LAK predicts that MoSiC2 in R3m has a mean density of states in a window of roughly ±0.2 eV centred on E_F of 0.340 states/eV per atom and a mean Fermi velocity ⟨v_F⟩ of 3.203 10⁵ m/s. DFT-r2SCAN gives Hg4TeS3 in P-43m a ΔH_mix relative to HgTe (F-43m) and HgS (F-43m) of 24.31 meV per atom. DFT (LDA) gives TiWRuIr in P4mm a mean density of states in a window of roughly ±0.2 eV centred on E_F of 0.981 states/eV per atom and a mean Fermi velocity ⟨v_F⟩ of 2.803 10⁵ m/s. DFT-PBEsol gives tetragonal PbTiO3 (at a pressure of 20 GPa) (remark: doubtful; without LO-TO splitting) a highest optical phonon frequency at Γ of 618 cm-1. Measurements on PbTiO3 (tetragonal, P4mm) at ambient pressure find a highest zone-centre phonon of 794 cm⁻¹ (single crystal, A1(LO3) mode, Raman). DFT-PBEsol gives CsNaS in P4/nmm (at a pressure of 1 GPa) a m_e* of 0.60 mₑ. PBE0@PBE predicts that Mg3ZnO4 in Pm-3m (-3% biaxial strain in the (001) plane, other dimensions held) has a calculated minimum direct energy gap of 6.423 eV. GLLB-SC gives antifluorite Rb2S in Fm-3m a calculated minimum direct energy gap of 5.809 eV. GFN1-xTB (tight binding) gives BN in F-43m (+3% biaxial strain in the (110) plane, other dimensions held) a m_e* of 0.96 mₑ.